First-principles data

- o-HfO2 (Pca2_1), Al atom occupying a Hf lattice site, charge 0, spin 1/2, about C1 symmetry, nucleus: O with 1 Al at 1.97 Å and 2 Hf at 2.36 to 2.44 Å, with the most spin: HSE06 (remark: a lower, rearranged state exists; the electron may be partly the host's own) p contribution to the site's PAW-sphere spin magnetisation 0.667 electrons
- layered hexagonal AlN alloyed with In (33.3% of the cation sublattice), flat layers imposed, on a wurtzite-phase (0001) template at +2% epitaxial strain, single quasirandom Al32In16N48 supercell: r2SCAN (remark: not checked against measurements) energy relative to the wurtzite film 397.3 meV per formula unit
- Ru(PF2)(PF3)2(a) → Ru(PF3)2(a) + PF2(a) on the ruthenium (0001) surface: r2SCAN+rVV10//rev-vdW-DF2 (remark: this method puts whole depositions too far uphill) energy change of the surface reaction, each species adsorbed on its own 0.08 eV
- elementary step SiCl2SiCl3* + * → SiCl3* + SiCl2* on Si-terminated TaSi2(10-12): RPBE//rev-vdW-DF2 (remark: not checked against measurements) energy change of the surface reaction, each species adsorbed on its own -0.28 eV
- skutterudite LaOs4Sb12, r2SCAN-relaxed structure: HSE06 + Boltzmann transport with a constant mean free path (remark: not checked against measurements) three-axis average of the transverse orbital MR at a field-mean free path product of 100 T nm 2.5 %, three-axis average of the transverse orbital MR at a field-mean free path product of 1000 T nm 58 %, longitudinal orbital MR ratio [ρ(B) − ρ(0)]/ρ(0) at Bℓ = 100 T nm, three-axis mean 1.3 %, longitudinal orbital MR ratio [ρ(B) − ρ(0)]/ρ(0) at Bℓ = 1000 T nm, three-axis mean 24 %
- one F atom replacing one O atom in amorphous In-Ga-Zn oxide (In:Ga:Zn atomic ratio 3:2:1), O site, original bond lengths Ga–O 1.88 Å, Zn–O 1.98 Å, In–O 2.36 and 2.58 Å: DD-PBE0 (remark: a learned potential made the glass; not checked against measurements; one site in one model; includes a lasting rearrangement of the glass) (+/-) charge transition level below the CBM -0.24 eV
- amorphous InGaO_x (In/Ga = 1/1), O atom (bonded to 2 In and 2 Ga; to 1 In and 2 Ga without the defect; 2.94 Å from the defect) at an O vacancy holding one H (charge +1; as H on metal; the missing O was bonded to 3 In; nearest metals In at 2.0 Å, In at 2.2 Å, In at 2.5 Å, Ga at 3.4 Å and In at 3.4 Å): LAK on r2SCAN geometries (remark: such values missed their lab check; a learned potential made the glass) ¹⁷O NMR quadrupolar coupling parameter C_Q -2.51 MHz
- amorphous Al2O3 with 7.2 OH per nm², O atom (in a molecule with no bond to the surface; bonded to H and O; accepting an H bond from O, donating an H bond to O; one of 2 alike) of intact adsorbed H2O2, coverage 0.90 per nm²: HSE06 ΔSCF on r2SCAN+rVV10 geometries (remark: one small patch, and a learned potential made the glass; the surface is metastable, as it has a lower form; less sure, as electrons probably drifted into a level that the hole pulls down) O 1s XPS peak position on a binding-energy scale zeroed at the adsorbate-free surface's vacuum level and calibrated with one measured line 538.65 eV, O 1s binding energy shift relative to the substrate peak 2.66 eV
- gas-phase reaction TeH(NEt2) → TeH(NHEt) + C2H4: r2SCAN-D4//PBE0-D3(BJ) (remark: not checked against measurements) enthalpy of activation at 298 K (one step) 229.9 kJ/mol
- MoCp(CO)2(NO) adsorbed on Mo(110): detailed balance with unit sticking on rev-vdW-DF2 (remark: this method missed its lab check on binding energies; some starts fell apart, so it may be short-lived) log₁₀ of the desorption rate coefficient in s⁻¹ at 200 °C -44.8, log₁₀ of the desorption rate coefficient in s⁻¹ at 300 °C -33.3, log₁₀ of the desorption rate coefficient in s⁻¹ at 400 °C -25.3
- amorphous SiO2 containing one OH for every six silicon atoms (simulated as Si36O75H6), reaction Si-O + HCl → Si-Cl + H-O of one molecule with one Si-O bond, for one 1.61 Å Si–O bond selected for low product energy, attacked Si coordinated by 4 O, leaving O by 2 Si, Si–O–Si angle 141°: r2SCAN+rVV10 (remark: barely checked against measurements; the glass is a bond-switching model; probably about 0.2 eV too low, to judge by coupled cluster on molecules) transition-state energy relative to the gas-phase molecule and pristine glass 1.07 eV, E_a (from the molecule's lowest state next to the bond) 1.30 eV
- the gas-phase dissociative ionization e⁻ + MgFCl → MgCl⁺ + F + 2 e⁻: B2GP-PLYP-D3(BJ)//ωB97X-D3(BJ) (remark: not checked against measurements) thermochemical threshold at 0 K 13.67 eV